When a substitutional Fe impurity at the B site in BN (space group F-43m) (charge q = 0, 2S = 5) is calculated with PBEsol (partly with r²SCAN force constants) + T-matrix (remark: not checked against measurements; leaves out scattering by the defect's spin or reorientation), the lowest resonance frequency in phonon scattering from the phase shifts, including broad resonances is 7.1 THz.
We ran r²SCAN on HSE06 geometries on a substitutional Pd impurity at the Al site in wurtzite AlN (charge 0, spin 3/2, about C3v symmetry, nucleus: Al with 4 N at 1.87 to 1.90 Å, 3.11 Å from the atom with the most spin, mean of 3 alike) (remark: the isotropic part lacks core polarization) and found that its ²⁷Al Fermi contact coupling A_iso is -0.96 MHz and its b(²⁷Al) = (A∥ − A_iso)/2 is 0.45 MHz.